Relaxed structures from a DFT study of a neutral S atom on Si's site in clean Si(001)-2×1, with its top layer of Sb

They can include metastable forms and reference structures, such as a clean host or a free molecule. Learned potentials proposed many of the starting structures, and made any amorphous part.

A slab (H32SSb16Si207), relaxed in r2SCAN+rVV10 with the first 64 atoms held:
256
Lattice="15.3748 0 0 0 15.3748 0 0 0 32.5" pbc="T T F"
H 1.133 1.922 6
H 2.711 1.922 6
H 4.977 1.922 6
H 6.554 1.922 6
H 8.82 1.922 6
H 10.398 1.922 6
H 12.664 1.922 6
H 14.242 1.922 6
H 1.133 5.766 6
H 2.711 5.766 6
H 4.977 5.766 6
H 6.554 5.766 6
H 8.82 5.766 6
H 10.398 5.766 6
H 12.664 5.766 6
H 14.242 5.766 6
H 1.133 9.609 6
H 2.711 9.609 6
H 4.977 9.609 6
H 6.554 9.609 6
H 8.82 9.609 6
H 10.398 9.609 6
H 12.664 9.609 6
H 14.242 9.609 6
H 1.133 13.453 6
H 2.711 13.453 6
H 4.977 13.453 6
H 6.554 13.453 6
H 8.82 13.453 6
H 10.398 13.453 6
H 12.664 13.453 6
H 14.242 13.453 6
Si 0 1.922 6.968
Si 3.844 1.922 6.968
Si 7.687 1.922 6.968
Si 11.531 1.922 6.968
Si 0 5.766 6.968
Si 3.844 5.766 6.968
Si 7.687 5.766 6.968
Si 11.531 5.766 6.968
Si 0 9.609 6.968
Si 3.844 9.609 6.968
Si 7.687 9.609 6.968
Si 11.531 9.609 6.968
Si 0 13.453 6.968
Si 3.844 13.453 6.968
Si 7.687 13.453 6.968
Si 11.531 13.453 6.968
Si 0 0 8.327
Si 3.844 0 8.327
Si 7.687 0 8.327
Si 11.531 0 8.327
Si 0 3.844 8.327
Si 3.844 3.844 8.327
Si 7.687 3.844 8.327
Si 11.531 3.844 8.327
Si 0 7.687 8.327
Si 3.844 7.687 8.327
Si 7.687 7.687 8.327
Si 11.531 7.687 8.327
Si 0 11.531 8.327
Si 3.844 11.531 8.327
Si 7.687 11.531 8.327
Si 11.531 11.531 8.327
Si 1.921 0 9.682
Si 5.766 0 9.686
Si 9.61 0 9.681
Si 13.453 0.001 9.685
Si 1.921 3.843 9.683
Si 5.766 3.843 9.687
Si 9.609 3.843 9.681
Si 13.453 3.843 9.687
Si 1.921 7.688 9.683
Si 5.766 7.687 9.687
Si 9.609 7.688 9.682
Si 13.453 7.688 9.688
Si 1.921 11.531 9.682
Si 5.766 11.531 9.687
Si 9.61 11.531 9.681
Si 13.453 11.531 9.686
Si 1.921 1.92 11.039
Si 5.766 1.921 11.048
Si 9.61 1.921 11.037
Si 13.453 1.921 11.048
Si 1.921 5.765 11.039
Si 5.766 5.765 11.048
Si 9.61 5.765 11.037
Si 13.453 5.765 11.048
Si 1.921 9.611 11.04
Si 5.767 9.61 11.048
Si 9.61 9.61 11.037
Si 13.454 9.611 11.049
Si 1.919 13.453 11.039
Si 5.766 13.453 11.046
Si 9.61 13.453 11.036
Si 13.451 13.454 11.044
Si 0.005 1.919 12.404
Si 3.838 1.919 12.401
Si 7.695 1.92 12.401
Si 11.525 1.92 12.402
Si 0.004 5.764 12.404
Si 3.838 5.765 12.401
Si 7.695 5.765 12.401
Si 11.525 5.765 12.401
Si 0.005 9.613 12.406
Si 3.839 9.611 12.401
Si 7.695 9.611 12.401
Si 11.526 9.611 12.402
Si 0 13.455 12.4
Si 3.838 13.453 12.398
Si 7.695 13.454 12.399
Si 11.526 13.454 12.399
Si 0.007 3.84 13.762
Si 3.835 3.841 13.759
Si 7.699 3.841 13.759
Si 11.522 3.842 13.76
Si 0.007 7.688 13.761
Si 3.834 7.688 13.758
Si 7.698 7.688 13.758
Si 11.522 7.688 13.759
Si 0.004 11.538 13.763
Si 3.837 11.535 13.759
Si 7.7 11.535 13.76
Si 11.523 11.535 13.76
Si 0.004 15.371 13.766
Si 3.836 15.372 13.761
Si 7.7 15.372 13.761
Si 11.523 15.373 13.761
Si 13.448 -0.001 15.109
Si 1.922 3.839 15.137
Si 5.767 3.839 15.097
Si 9.611 3.839 15.138
Si 13.45 3.839 15.104
Si 1.921 7.69 15.136
Si 5.767 7.69 15.095
Si 9.611 7.689 15.137
Si 13.45 7.687 15.103
Si 1.921 11.544 15.132
Si 5.77 11.539 15.099
Si 9.613 11.539 15.139
Si 13.447 11.533 15.108
Si 1.922 15.367 15.137
Si 5.768 15.369 15.099
Si 9.613 15.37 15.141
Si 5.767 1.916 16.447
Si 5.766 5.764 16.441
Si 5.766 9.615 16.442
Si 1.918 1.912 16.5
Si 9.613 1.916 16.506
Si 13.445 1.921 16.463
Si 1.921 5.764 16.499
Si 9.612 5.764 16.501
Si 13.451 5.762 16.451
Si 1.911 9.623 16.488
Si 9.613 9.615 16.499
Si 13.445 9.608 16.457
Si 1.937 13.455 16.518
Si 5.776 13.455 16.462
Si 9.613 13.454 16.518
Si 13.448 13.453 16.465
Si 3.87 1.905 17.826
Si 7.663 1.905 17.831
Si 15.346 1.916 17.837
Si 3.874 5.765 17.826
Si 7.658 5.762 17.825
Si 11.558 5.759 17.839
Si 15.347 5.763 17.832
Si 3.86 9.636 17.808
Si 7.664 9.624 17.823
Si 11.551 9.607 17.849
Si 15.344 9.613 17.832
Si 15.353 13.45 17.836
Si 11.551 1.918 17.857
Si 3.893 13.461 17.86
Si 7.667 13.457 17.857
Si 11.556 13.453 17.861
Si 3.853 7.715 19.144
Si 3.919 0.011 19.226
Si 7.661 0.005 19.223
Si 11.567 0.001 19.228
Si 3.869 3.828 19.169
Si 7.646 3.831 19.172
Si 11.562 3.849 19.214
Si 15.332 3.841 19.19
Si 7.647 7.697 19.164
Si 11.562 7.674 19.203
Si 15.33 7.688 19.184
Si 3.902 11.529 19.208
Si 7.654 11.528 19.21
Si 11.568 11.524 19.217
Si 15.338 11.531 19.197
Si 15.348 15.368 19.194
Si 1.938 0 20.469
Si 9.61 0.01 20.524
Si 1.922 3.84 20.461
Si 9.583 3.822 20.484
Si 1.917 7.693 20.454
Si 9.588 7.684 20.473
Si 5.735 7.762 20.547
Si 1.93 11.534 20.466
Si 9.607 11.517 20.5
Si 5.755 3.798 20.586
Si 13.456 3.835 20.636
Si 13.454 7.687 20.626
Si 13.462 11.527 20.644
Si 13.473 15.362 20.638
Si 5.803 0.031 20.692
Si 5.784 11.527 20.664
Si 1.951 1.922 21.793
Si 1.932 5.769 21.777
Si 5.704 5.801 21.796
Si 9.52 5.754 21.794
Si 1.933 9.611 21.786
Si 9.6 9.583 21.825
Si 9.605 13.44 21.827
Si 1.934 13.454 21.796
Si 9.611 1.937 21.866
Si 13.49 1.906 22.023
Si 13.426 5.767 22.01
Si 13.468 9.601 22.03
Si 13.462 13.446 22.043
Si 5.847 1.966 22.107
Si 5.801 9.592 22.057
Si 5.787 13.454 22.054
S 7.613 5.731 22.99
Si 0.106 5.767 23.236
Si 3.775 5.773 23.212
Si 3.746 9.609 23.242
Si 0.143 1.922 23.252
Si 3.766 1.93 23.251
Si 11.48 1.901 23.258
Si 11.376 5.727 23.263
Si 7.826 9.446 23.329
Si 0.128 9.607 23.251
Si 11.439 9.59 23.252
Si 7.805 13.423 23.304
Si 11.43 13.438 23.27
Si 0.126 13.453 23.258
Si 3.744 13.455 23.257
Si 7.875 2.063 23.423
Sb 0.468 0.003 24.94
Sb 3.416 0.008 24.937
Sb 0.475 3.853 24.926
Sb 3.427 3.863 24.914
Sb 0.468 7.679 24.927
Sb 3.418 7.68 24.913
Sb 0.462 11.527 24.937
Sb 3.41 11.526 24.934
Sb 11.104 11.503 24.946
Sb 8.174 0.011 24.988
Sb 11.353 3.804 24.973
Sb 11.175 7.667 24.954
Sb 8.163 11.444 24.971
Sb 11.113 15.363 24.953
Sb 8.312 7.501 25.069
Sb 8.53 3.774 25.337

A slab (H32SSb16Si207), relaxed in r2SCAN+rVV10 with the first 64 atoms held:
256
Lattice="15.3748 0 0 0 15.3748 0 0 0 32.5" pbc="T T F"
H 1.133 1.922 6
H 2.711 1.922 6
H 4.977 1.922 6
H 6.554 1.922 6
H 8.82 1.922 6
H 10.398 1.922 6
H 12.664 1.922 6
H 14.242 1.922 6
H 1.133 5.766 6
H 2.711 5.766 6
H 4.977 5.766 6
H 6.554 5.766 6
H 8.82 5.766 6
H 10.398 5.766 6
H 12.664 5.766 6
H 14.242 5.766 6
H 1.133 9.609 6
H 2.711 9.609 6
H 4.977 9.609 6
H 6.554 9.609 6
H 8.82 9.609 6
H 10.398 9.609 6
H 12.664 9.609 6
H 14.242 9.609 6
H 1.133 13.453 6
H 2.711 13.453 6
H 4.977 13.453 6
H 6.554 13.453 6
H 8.82 13.453 6
H 10.398 13.453 6
H 12.664 13.453 6
H 14.242 13.453 6
Si 0 1.922 6.968
Si 3.844 1.922 6.968
Si 7.687 1.922 6.968
Si 11.531 1.922 6.968
Si 0 5.766 6.968
Si 3.844 5.766 6.968
Si 7.687 5.766 6.968
Si 11.531 5.766 6.968
Si 0 9.609 6.968
Si 3.844 9.609 6.968
Si 7.687 9.609 6.968
Si 11.531 9.609 6.968
Si 0 13.453 6.968
Si 3.844 13.453 6.968
Si 7.687 13.453 6.968
Si 11.531 13.453 6.968
Si 0 0 8.327
Si 3.844 0 8.327
Si 7.687 0 8.327
Si 11.531 0 8.327
Si 0 3.844 8.327
Si 3.844 3.844 8.327
Si 7.687 3.844 8.327
Si 11.531 3.844 8.327
Si 0 7.687 8.327
Si 3.844 7.687 8.327
Si 7.687 7.687 8.327
Si 11.531 7.687 8.327
Si 0 11.531 8.327
Si 3.844 11.531 8.327
Si 7.687 11.531 8.327
Si 11.531 11.531 8.327
Si 1.921 0 9.682
Si 5.766 0 9.686
Si 9.61 0 9.681
Si 13.453 0.001 9.686
Si 1.921 3.843 9.683
Si 5.766 3.843 9.687
Si 9.609 3.843 9.682
Si 13.453 3.843 9.688
Si 1.921 7.688 9.683
Si 5.766 7.688 9.687
Si 9.609 7.688 9.682
Si 13.453 7.688 9.688
Si 1.921 11.532 9.682
Si 5.766 11.531 9.686
Si 9.61 11.531 9.681
Si 13.453 11.531 9.686
Si 1.921 1.92 11.039
Si 5.766 1.921 11.048
Si 9.61 1.921 11.037
Si 13.453 1.921 11.048
Si 1.921 5.765 11.039
Si 5.766 5.765 11.048
Si 9.61 5.765 11.037
Si 13.453 5.765 11.048
Si 1.921 9.611 11.04
Si 5.767 9.61 11.048
Si 9.61 9.61 11.037
Si 13.453 9.611 11.049
Si 1.919 13.453 11.039
Si 5.766 13.453 11.046
Si 9.61 13.453 11.036
Si 13.451 13.453 11.043
Si 0.005 1.918 12.405
Si 3.839 1.919 12.401
Si 7.695 1.919 12.401
Si 11.525 1.92 12.402
Si 0.004 5.765 12.404
Si 3.838 5.765 12.401
Si 7.694 5.765 12.401
Si 11.525 5.765 12.401
Si 0.005 9.613 12.405
Si 3.839 9.612 12.401
Si 7.695 9.612 12.401
Si 11.525 9.611 12.402
Si -0.001 13.454 12.399
Si 3.838 13.453 12.398
Si 7.695 13.453 12.398
Si 11.526 13.453 12.398
Si 0.007 3.841 13.762
Si 3.835 3.842 13.758
Si 7.698 3.842 13.759
Si 11.522 3.842 13.759
Si 0.007 7.689 13.761
Si 3.835 7.689 13.758
Si 7.698 7.689 13.758
Si 11.522 7.688 13.759
Si 0.003 11.538 13.764
Si 3.837 11.535 13.76
Si 7.7 11.534 13.76
Si 11.523 11.535 13.76
Si 0.003 15.369 13.764
Si 3.837 15.371 13.76
Si 7.7 15.372 13.76
Si 11.523 15.372 13.76
Si 1.922 3.839 15.136
Si 5.767 3.84 15.096
Si 9.61 3.84 15.138
Si 13.45 3.84 15.103
Si 1.921 7.691 15.135
Si 5.767 7.691 15.096
Si 9.61 7.69 15.138
Si 13.45 7.689 15.103
Si 1.921 11.544 15.133
Si 5.77 11.539 15.1
Si 9.612 11.538 15.14
Si 13.447 11.533 15.109
Si 1.921 15.364 15.134
Si 5.769 15.368 15.1
Si 9.612 15.368 15.14
Si 13.447 15.373 15.109
Si 5.767 1.915 16.445
Si 5.766 5.765 16.441
Si 5.767 9.616 16.444
Si 1.915 1.909 16.493
Si 9.613 1.915 16.503
Si 13.443 1.922 16.461
Si 1.921 5.765 16.497
Si 9.611 5.765 16.501
Si 13.45 5.765 16.451
Si 1.913 9.623 16.49
Si 9.613 9.616 16.501
Si 13.443 9.609 16.46
Si 1.94 13.453 16.519
Si 5.778 13.454 16.464
Si 9.613 13.453 16.519
Si 13.448 13.453 16.466
Si 3.865 1.899 17.817
Si 7.663 1.906 17.829
Si 15.345 1.916 17.834
Si 3.873 5.766 17.825
Si 7.658 5.765 17.826
Si 11.557 5.764 17.839
Si 15.347 5.765 17.831
Si 3.862 9.635 17.812
Si 7.664 9.625 17.827
Si 15.344 9.615 17.832
Si 15.354 13.452 17.835
Si 11.55 1.921 17.855
Si 11.55 9.608 17.853
Si 3.896 13.455 17.862
Si 7.668 13.454 17.861
Si 11.556 13.453 17.863
Si 3.855 7.714 19.149
Si 3.916 0.009 19.222
Si 7.66 0.005 19.221
Si 11.568 0.004 19.225
Si 3.86 3.821 19.156
Si 7.646 3.831 19.17
Si 15.33 3.841 19.186
Si 11.559 3.852 19.211
Si 7.646 7.699 19.168
Si 11.559 7.676 19.209
Si 15.329 7.69 19.184
Si 3.912 11.526 19.217
Si 7.658 11.527 19.217
Si 11.568 11.525 19.222
Si 15.344 11.534 19.194
Si 15.346 15.37 19.194
Si 1.937 -0.001 20.467
Si 9.61 0.014 20.519
Si 1.919 3.839 20.456
Si 9.584 3.836 20.484
Si 1.917 7.693 20.454
Si 9.584 7.688 20.481
Si 1.935 11.533 20.466
Si 9.609 11.516 20.513
Si 5.743 3.786 20.566
Si 13.455 3.838 20.63
Si 13.454 7.69 20.628
Si 5.737 7.754 20.555
Si 13.468 11.533 20.64
Si 13.471 15.368 20.639
Si 5.8 0.025 20.687
Si 5.795 11.514 20.68
Si 1.947 1.922 21.788
Si 1.926 5.767 21.774
Si 5.701 5.775 21.781
Si 9.497 5.762 21.806
Si 1.942 9.61 21.787
Si 9.606 9.582 21.844
Si 9.607 13.45 21.829
Si 1.937 13.453 21.795
Si 9.609 1.945 21.855
Si 13.485 1.914 22.023
Si 13.419 5.766 22.008
Si 13.48 9.61 22.025
Si 13.465 13.451 22.042
Si 5.837 1.963 22.094
Si 5.824 9.576 22.08
Si 5.791 13.453 22.057
S 7.584 5.756 22.983
Si 0.14 1.923 23.249
Si 3.761 1.929 23.247
Si 0.1 5.766 23.231
Si 3.773 5.768 23.2
Si 0.136 9.607 23.249
Si 3.756 9.605 23.244
Si 11.471 1.916 23.254
Si 11.368 5.755 23.262
Si 11.46 9.603 23.254
Si 7.81 13.445 23.308
Si 11.433 13.449 23.27
Si 0.129 13.453 23.257
Si 3.746 13.453 23.258
Si 7.866 2.085 23.399
Si 7.853 9.44 23.374
Sb 0.467 0.004 24.937
Sb 3.414 0.008 24.934
Sb 11.117 0.004 24.95
Sb 0.471 3.854 24.923
Sb 3.422 3.863 24.908
Sb 0.47 7.678 24.923
Sb 3.42 7.671 24.908
Sb 0.466 11.526 24.937
Sb 3.413 11.524 24.934
Sb 11.114 11.516 24.948
Sb 8.177 0.042 24.984
Sb 11.319 3.824 24.97
Sb 11.272 7.691 24.967
Sb 8.173 11.469 24.978
Sb 8.426 7.58 25.188
Sb 8.485 3.877 25.264

A slab (H32SSb16Si207), relaxed in r2SCAN+rVV10 with the first 64 atoms held:
256
Lattice="15.3748 0 0 0 15.3748 0 0 0 32.5" pbc="T T F"
H 1.133 1.922 6
H 2.711 1.922 6
H 4.977 1.922 6
H 6.554 1.922 6
H 8.82 1.922 6
H 10.398 1.922 6
H 12.664 1.922 6
H 14.242 1.922 6
H 1.133 5.766 6
H 2.711 5.766 6
H 4.977 5.766 6
H 6.554 5.766 6
H 8.82 5.766 6
H 10.398 5.766 6
H 12.664 5.766 6
H 14.242 5.766 6
H 1.133 9.609 6
H 2.711 9.609 6
H 4.977 9.609 6
H 6.554 9.609 6
H 8.82 9.609 6
H 10.398 9.609 6
H 12.664 9.609 6
H 14.242 9.609 6
H 1.133 13.453 6
H 2.711 13.453 6
H 4.977 13.453 6
H 6.554 13.453 6
H 8.82 13.453 6
H 10.398 13.453 6
H 12.664 13.453 6
H 14.242 13.453 6
Si 0 1.922 6.968
Si 3.844 1.922 6.968
Si 7.687 1.922 6.968
Si 11.531 1.922 6.968
Si 0 5.766 6.968
Si 3.844 5.766 6.968
Si 7.687 5.766 6.968
Si 11.531 5.766 6.968
Si 0 9.609 6.968
Si 3.844 9.609 6.968
Si 7.687 9.609 6.968
Si 11.531 9.609 6.968
Si 0 13.453 6.968
Si 3.844 13.453 6.968
Si 7.687 13.453 6.968
Si 11.531 13.453 6.968
Si 0 0 8.327
Si 3.844 0 8.327
Si 7.687 0 8.327
Si 11.531 0 8.327
Si 0 3.844 8.327
Si 3.844 3.844 8.327
Si 7.687 3.844 8.327
Si 11.531 3.844 8.327
Si 0 7.687 8.327
Si 3.844 7.687 8.327
Si 7.687 7.687 8.327
Si 11.531 7.687 8.327
Si 0 11.531 8.327
Si 3.844 11.531 8.327
Si 7.687 11.531 8.327
Si 11.531 11.531 8.327
Si 1.921 0 9.682
Si 5.766 0 9.687
Si 9.609 0 9.681
Si 13.453 0.001 9.686
Si 1.921 3.843 9.682
Si 5.766 3.844 9.687
Si 9.61 3.843 9.681
Si 13.453 3.843 9.688
Si 1.921 7.688 9.683
Si 5.766 7.688 9.687
Si 9.61 7.688 9.681
Si 13.453 7.688 9.688
Si 1.921 11.531 9.682
Si 5.766 11.531 9.687
Si 9.61 11.531 9.681
Si 13.453 11.53 9.686
Si 1.921 1.921 11.039
Si 5.766 1.921 11.048
Si 9.61 1.921 11.037
Si 13.453 1.921 11.048
Si 1.921 5.765 11.038
Si 5.766 5.766 11.048
Si 9.61 5.766 11.037
Si 13.453 5.765 11.048
Si 1.921 9.61 11.039
Si 5.766 9.61 11.048
Si 9.61 9.61 11.037
Si 13.453 9.61 11.049
Si 1.919 13.453 11.039
Si 5.765 13.453 11.047
Si 9.61 13.453 11.036
Si 13.452 13.453 11.044
Si 0.005 1.919 12.405
Si 3.838 1.92 12.401
Si 7.695 1.92 12.401
Si 11.525 1.92 12.401
Si 0.004 5.765 12.403
Si 3.837 5.766 12.401
Si 7.694 5.766 12.401
Si 11.525 5.765 12.401
Si 0.005 9.612 12.405
Si 3.838 9.611 12.402
Si 7.695 9.611 12.401
Si 11.525 9.61 12.402
Si 0 13.453 12.401
Si 3.837 13.453 12.399
Si 7.694 13.453 12.399
Si 11.526 13.453 12.399
Si 0.007 3.842 13.762
Si 3.833 3.842 13.759
Si 7.698 3.843 13.759
Si 11.522 3.843 13.759
Si 0.007 7.688 13.762
Si 3.834 7.689 13.759
Si 7.698 7.689 13.758
Si 11.522 7.688 13.76
Si 0.004 11.535 13.765
Si 3.835 11.534 13.76
Si 7.699 11.533 13.76
Si 11.523 11.533 13.761
Si 0.004 15.37 13.764
Si 3.835 15.372 13.76
Si 7.699 15.372 13.76
Si 11.523 15.372 13.76
Si 13.448 -0.001 15.108
Si 1.921 3.841 15.137
Si 5.766 3.841 15.096
Si 9.61 3.842 15.138
Si 13.45 3.842 15.103
Si 1.921 7.69 15.138
Si 5.766 7.69 15.096
Si 9.61 7.689 15.138
Si 13.45 7.688 15.103
Si 1.921 11.539 15.137
Si 5.768 11.537 15.099
Si 9.612 11.536 15.139
Si 13.448 11.531 15.108
Si 1.921 15.366 15.136
Si 5.768 15.369 15.099
Si 9.612 15.369 15.139
Si 5.765 1.916 16.444
Si 5.765 5.766 16.442
Si 5.765 9.614 16.444
Si 1.914 1.913 16.497
Si 9.612 1.916 16.502
Si 13.445 1.923 16.46
Si 1.92 5.765 16.501
Si 9.61 5.766 16.502
Si 13.45 5.765 16.453
Si 1.914 9.618 16.497
Si 9.612 9.614 16.502
Si 13.445 9.607 16.46
Si 1.936 13.452 16.517
Si 5.775 13.453 16.461
Si 9.612 13.452 16.516
Si 13.449 13.452 16.463
Si 3.865 1.903 17.819
Si 7.661 1.907 17.825
Si 15.343 1.919 17.837
Si 3.874 5.765 17.828
Si 7.657 5.765 17.828
Si 11.557 5.765 17.841
Si 15.345 5.765 17.835
Si 3.865 9.627 17.82
Si 7.661 9.624 17.826
Si 15.343 9.611 17.838
Si 15.352 13.453 17.836
Si 11.551 1.923 17.851
Si 11.551 9.608 17.851
Si 3.891 13.452 17.858
Si 7.665 13.453 17.855
Si 11.557 13.453 17.857
Si 3.907 0.007 19.214
Si 7.656 0.004 19.213
Si 11.57 0.004 19.217
Si 3.863 3.825 19.162
Si 7.644 3.83 19.169
Si 15.328 3.844 19.193
Si 11.56 3.852 19.21
Si 3.863 7.706 19.163
Si 7.643 7.701 19.17
Si 11.56 7.679 19.21
Si 15.328 7.686 19.193
Si 3.908 11.524 19.214
Si 7.656 11.527 19.213
Si 11.57 11.527 19.217
Si 15.343 11.534 19.195
Si 15.342 15.371 19.195
Si 1.933 -0.001 20.468
Si 9.609 0.012 20.503
Si 1.919 3.84 20.461
Si 9.583 3.836 20.478
Si 1.919 7.689 20.461
Si 9.583 7.696 20.478
Si 1.933 11.531 20.468
Si 9.61 11.52 20.503
Si 5.747 3.79 20.576
Si 13.45 3.842 20.637
Si 5.747 7.74 20.577
Si 13.45 7.689 20.638
Si 13.467 11.535 20.639
Si 13.467 15.37 20.639
Si 5.79 0.017 20.672
Si 5.791 11.514 20.673
Si 1.939 1.921 21.79
Si 9.611 1.939 21.841
Si 1.933 5.765 21.783
Si 5.74 5.765 21.827
Si 9.495 5.767 21.793
Si 1.94 9.609 21.79
Si 9.612 9.594 21.841
Si 1.933 13.452 21.795
Si 9.609 13.453 21.817
Si 13.479 1.916 22.027
Si 13.409 5.765 22.025
Si 13.479 9.615 22.027
Si 5.783 13.453 22.048
Si 13.463 13.453 22.04
Si 5.815 1.948 22.079
Si 5.815 9.583 22.08
S 7.625 5.763 23.001
Si 3.752 1.925 23.25
Si 0.101 5.765 23.24
Si 3.783 5.765 23.215
Si 0.134 1.923 23.253
Si 11.46 1.919 23.255
Si 11.346 5.764 23.267
Si 0.134 9.608 23.253
Si 3.752 9.605 23.25
Si 11.461 9.613 23.256
Si 0.125 13.453 23.257
Si 3.742 13.453 23.257
Si 7.806 13.454 23.287
Si 11.43 13.453 23.265
Si 7.846 2.028 23.36
Si 7.846 9.506 23.361
Sb 0.461 0.002 24.939
Sb 3.409 0.005 24.936
Sb 11.108 0.004 24.947
Sb 0.472 3.851 24.93
Sb 3.423 3.856 24.917
Sb 0.471 7.679 24.928
Sb 3.423 7.673 24.917
Sb 0.461 11.528 24.938
Sb 3.41 11.526 24.937
Sb 11.108 11.528 24.948
Sb 8.166 0.024 24.973
Sb 11.251 3.825 24.967
Sb 11.254 7.706 24.967
Sb 8.166 11.508 24.974
Sb 8.405 3.739 25.257
Sb 8.406 7.785 25.251
